First-principles data

[DFT (PBEsol)] Cr₃Se₈ in R-3, Se_Cr×, 33-atom supercell, Se-rich conditions: ΔEf = 0.7 eV